- monoclinic Sc4Ga2O (P21/m): r2SCAN meta-GGA elastic modulus c11 141 GPa, elastic modulus c12 33.5 GPa, elastic modulus c13 49.7 GPa, elastic modulus c22 137 GPa, elastic modulus c23 47.6 GPa, elastic modulus c33 156 GPa
- double perovskite LiLa2ReO6: r2SCAN meta-GGA elastic modulus c46 0.9 GPa
- hexagonal Ca2RhIn3 (P63/mmc): r2SCAN meta-GGA elastic modulus c11 104 GPa, elastic modulus c12 41.4 GPa, elastic modulus c13 42.4 GPa, elastic modulus c33 135 GPa, elastic modulus c44 44.1 GPa
- La3Ru8B6 (Fmmm): r2SCAN meta-GGA elastic modulus c11 323 GPa, elastic modulus c12 160 GPa, elastic modulus c13 118 GPa, elastic modulus c22 273 GPa, elastic modulus c23 153 GPa, elastic modulus c33 328 GPa